Simulation summary

We ran rev-vdW-DF2//r²SCAN+rVV10 on the reaction [S]* + Hf(OtBu)4 → OtBu* + [S]Hf(OtBu)3* (Hf(OtBu)4 = tetrakis(tert-butoxo)hafnium) at a full inhibitor layer of butanethiol (bound by BuSH → C4H9* + S* + ½ H2; 2.7 per nm²), less one molecule per cell, on clean W(110) (lateral cell area: 1.48 nm²) (remark: not checked against measurements; from a constrained structure, not a true saddle) and found that its transition-state energy (relative to the separated reactants) is 0.44 eV and its activation barrier (from the adsorbed state) is 1.47 eV.
When the reaction Ru(tmm)(CO)3 → C7H5O3Ru* + H* (by C-H scission; Ru(tmm)(CO)3 = tricarbonyl(trimethylenemethane)ruthenium) at a full inhibitor layer of trimethoxy(propyl)silane (bound by Si(nPr)(OMe)3 → SiC6H15O3* + ½ H2; 1.8 per nm²) on clean Pt(111) (lateral cell area: 1.67 nm²) is calculated with optB88-vdW//r²SCAN+rVV10 (remark: not checked against measurements; an unconfirmed saddle), the transition-state energy (relative to the separated reactants) is 0.96 eV, the activation barrier (from the adsorbed state) is 1.67 eV and the shift of the transition-state energy by the inhibitor (inhibited less uninhibited surface, each at its best site) is 3.17 eV.
When the reaction [C5H9N2]* + RuO4 → [C5H9N2]O2RuO2* at a full inhibitor layer of 1,3-dimethylimidazol-2-ylidene (bound by IMe + H* → C5H9N2*; 0.7 per nm²) on methylated amorphous SiO2 with 2.8 Si-CH3/nm² and 1.4 OH/nm² (model of SiOCH) (lateral cell area: 1.45 nm²) is calculated with rev-vdW-DF2//r²SCAN+rVV10 (remark: not checked against measurements; an unconfirmed saddle; one patch of a glass that a learned potential made; the slab may have a lower form), the transition-state energy (relative to the separated reactants) is 0.27 eV and the activation barrier (from the adsorbed state) is 0.62 eV.
When the reaction [CH3O3S]* + Hf(NMe2)4 → NMe2* + [CH3O3S]Hf(NMe2)3* (Hf(NMe2)4 = tetrakis(dimethylamido)hafnium) at a full inhibitor layer of methanesulfonic acid (bound by MeSO3H + OH* → CH3SO3* + H2O; 4.2 per nm²) on amorphous HfO2 with 6.7 OH per nm² (1.19 nm² cell) is calculated with optB88-vdW//r²SCAN+rVV10 (remark: not checked against measurements; from a constrained structure, not a true saddle; one patch of a glass that a learned potential made; the constraint may raise the top), the transition-state energy (relative to the separated reactants) is 0.83 eV and the activation barrier (from the adsorbed state) is 1.89 eV.
We ran ωB97M-V//r²SCAN+rVV10 on the reaction [C5H7O2]* + Ru(EtCp)2 → EtCp* + [C5H7O2]Ru(EtCp)* (Ru(EtCp)2 = bis(ethylcyclopentadienyl)ruthenium) at a full inhibitor layer of acetylacetone (enol) (bound by Hacac + OH* → C5H7O2* + H2O; 3.6 per nm²) on amorphous Al2O3 with 7.2 OH/nm² (lateral cell area: 1.11 nm²) (remark: not checked against measurements; a surface atom is drawn up, over an unknown barrier; from a constrained structure, not a true saddle; one patch of a glass that a learned potential made; the slab has a lower form) and found that its transition-state energy (relative to the separated reactants) is 3.64 eV.
When the reaction [C5H4N]* + Ru(chd)(CO)3 → [C5H4N]Ru(chd)(CO)2* + CO (Ru(chd)(CO)3 = tricarbonyl(1,3-cyclohexadiene)ruthenium) at a full inhibitor layer of pyridine (bound by pyridine → C5H4N* + ½ H2; 4.5 per nm²) on clean TiN (100) facet (lateral cell area: 1.78 nm²) is calculated with optB88-vdW//r²SCAN+rVV10 (remark: not checked against measurements; from a constrained structure, not a true saddle), the transition-state energy (relative to the separated reactants) is 5.82 eV.
We ran optB88-vdW//r²SCAN+rVV10 on the reaction Hf(NEtMe)4 → C12H31HfN4* + H* (by C-H scission; Hf(NEtMe)4 = tetrakis(ethylmethylamido)hafnium) at a full inhibitor layer of trimethoxy(propyl)silane (bound by Si(nPr)(OMe)3 → SiC6H15O3* + ½ H2; 1.9 per nm²) on clean Ru(0001) (lateral cell area: 1.57 nm²) (remark: not checked against measurements; an unconfirmed saddle; the inhibitors move aside, over an unknown barrier) and found that its transition-state energy (relative to the separated reactants) is 0.23 eV, its activation barrier (from the adsorbed state) is 1.39 eV and its shift of the transition-state energy by the inhibitor (inhibited less uninhibited surface, each at its best site) is 2.86 eV.
When the reaction N-H* + Hf(NMe2)4 → N-Hf(NMe2)3* + HNMe2 (Hf(NMe2)4 = tetrakis(dimethylamido)hafnium) at a full inhibitor layer of acetic acid (bound by AcOH + NH2* → C2H3O2* + NH3; 4.3 per nm²) on amorphous Si3N4 film surface with NH2 and NH site densities of 4.3 and 4.3 nm⁻², respectively (lateral cell area: 1.16 nm²) is calculated with ωB97M-V//r²SCAN+rVV10 (remark: not checked against measurements; its edge-sharing tetrahedra may be unusually reactive; one patch of a glass that a learned potential made; the slab has a lower form), the transition-state energy (relative to the separated reactants) is 0.26 eV, the activation barrier (from the adsorbed state) is 1.24 eV, the shift of the transition-state energy by the inhibitor (inhibited less uninhibited surface, each at its best site) is 1.25 eV, the reaction energy (from the separated reactants to the adsorbed products) is -0.37 eV and the reaction energy (from the separated reactants to the separated products) is -0.41 eV.
We ran rev-vdW-DF2 on r²SCAN+rVV10 geometries on the reaction Si-CH3 + NH3 → Si-NH2 + CH4 of one molecule with one Si-CH3 bond in hydrogenated amorphous silicon carbonitride (a-SiCN:H, 39 at.% H, Si36N22C28H54 cell) (minimum over the sampled bonds of this type) (remark: barely checked against measurements; the glass is a bond-switching model; probably about 0.2 eV too low, to judge by coupled cluster on molecules) and found that its transition-state energy (relative to the free gas and the empty glass) is 1.47 eV.
When the reaction [C4H9S]* + Mo(cht)(CO)3 → [C4H9S]Mo(cht)(CO)2* + CO (Mo(cht)(CO)3 = tricarbonyl(cycloheptatriene)molybdenum) at a full inhibitor layer of butanethiol (bound by BuSH → C4H9S* + ½ H2; 5.9 per nm²) on clean Mo(110) (lateral cell area: 1.54 nm²) is calculated with r²SCAN+rVV10 (remark: not checked against measurements; a higher saddle may lie on the way; a spectator ligand has slipped on or left its metal; from a constrained structure, not a true saddle; the products lie above the transition state), the transition-state energy (relative to the separated reactants) is 1.72 eV.
We ran r²SCAN+rVV10 on the reaction [C2H3O2]* + Hf(NEtMe)4 → NEtMe* + [C2H3O2]Hf(NEtMe)3* (Hf(NEtMe)4 = tetrakis(ethylmethylamido)hafnium) at a full inhibitor layer of acetic acid (bound by AcOH → C2H3O2* + ½ H2; 6.7 per nm²), less one molecule per cell, on clean Cu(111) (lateral cell area: 1.48 nm²) (remark: not checked against measurements; an unconfirmed saddle) and found that its transition-state energy (relative to the separated reactants) is 0.79 eV and its activation barrier (from the adsorbed state) is 1.57 eV.
When the reaction EtOH → OEt* + H* (by O-H scission; EtOH = ethanol) on hydroxylated m-ZrO2(-111) surface (4.5 bridging OH/nm²) (lateral cell area: 1.33 nm²) is calculated with ωB97M-V//r²SCAN+rVV10 (remark: r2SCAN+rVV10 missed its lab check on barriers; a lower path may exist), the transition-state energy (relative to the separated reactants) is -0.77 eV.
We ran r²SCAN+rVV10 on the reaction Si-C + H2O → Si-OH + H-C of one molecule with one Si-C bond in hydrogenated amorphous silicon carbide (a-SiC:H, 42 at.% H, Si40C44H60 cell) (single typical site, bond length 1.9 Å, first shell of target Si: 4 C, of leaving C: 2 H and 2 Si, angles to the bond at C: 106°, 108°, 109°) (remark: barely checked against measurements; the glass is a bond-switching model; probably about 0.2 eV too low, to judge by coupled cluster on molecules) and found that its transition-state energy (relative to the free gas and the empty glass) is 2.78 eV and its activation barrier (from the molecule's lowest state beside the bond) is 3.07 eV.
We ran optB88-vdW//r²SCAN+rVV10 on the reaction Ru(tmm)(CO)3 → Ru(tmm)(CO)2* + CO (Ru(tmm)(CO)3 = tricarbonyl(trimethylenemethane)ruthenium) at a full inhibitor layer of pyridine (bound by pyridine + H* → C5H6N*; 1.4 per nm²) on amorphous TiO2 with 4.1 OH/nm² (lateral cell area: 1.46 nm²) (remark: not checked against measurements; an unconfirmed saddle; one patch of a glass that a learned potential made; the reference layer relaxed to a lower form) and found that its transition-state energy (relative to the separated reactants) is 0.81 eV, its activation barrier (from the adsorbed state) is 1.67 eV and its shift of the transition-state energy by the inhibitor (inhibited less uninhibited surface, each at its best site) is 0.08 eV.
We ran PBE0-D3(BJ) on r²SCAN+rVV10 geometries on the reaction B-O + H2O → B-OH + H-O of one molecule with one B-O bond in B/P co-doped amorphous silica (3 B and 2 P per 14 Si, Si28B6P4O75 supercell) (one representative 1.38 Å B–O bond in a 142° B–O–P linkage, with 3 O ligands on the attacked B and 1 B and 1 P on the leaving O) (remark: barely checked against measurements; the glass is a bond-switching model; probably about 0.2 eV too low, to judge by coupled cluster on molecules) and found that its transition-state energy (relative to the free gas and the empty glass) is 0.97 eV and its activation barrier (from the molecule's lowest state beside the bond) is 1.40 eV.
When the reaction Si-H + CH3OH → Si-OCH3 + H2 of one molecule with one Si-H bond in Si44N62H26 supercell representing amorphous SiN:H with 20 at% H (r(Si–H) = 1.49 Å, one bond selected for low E_product, attacked Si CN = 1 (H) + 3 (N), leaving H CN = 1 (Si)) is calculated with r²SCAN on r²SCAN+rVV10 geometries (remark: barely checked against measurements; the glass is a bond-switching model; probably about 0.2 eV too low, to judge by coupled cluster on molecules), the transition-state energy (relative to the free gas and the empty glass) is 1.79 eV and the activation barrier (from the molecule's lowest state beside the bond) is 2.13 eV.